With r2SCAN meta-GGA, we obtain for ScCo2Al (Fm-3m) a states at the Fermi level per eV per atom of its element (Sc 3d) of 0.23, a states at the Fermi level per eV per atom of its element (Co 3d) of 0.31 and a states at the Fermi level per eV per atom of its element (Al 3p) of 0.22.
Calculations on Ba$_4$GaSb (Pnma) with r2SCAN meta-GGA yield a mean Bader basin volume (Ba) of 34.9 Å³, a mean Bader basin volume (Ga) of 56.1 Å³ and a mean Bader basin volume (Sb) of 58.8 Å³.
Calculations on LiMn$_2$O$_6$Sb (R3) with r²SCAN+U yield an energy above hull of 42 meV/atom, a density of 5.13 g/cm³ and a formation energy with spin-orbit coupling of -1.937 eV/atom.
Calculations on GePd$_2$Sb (P2$_1$/c) with r2SCAN meta-GGA yield an energy of formation of -0.38 eV/atom.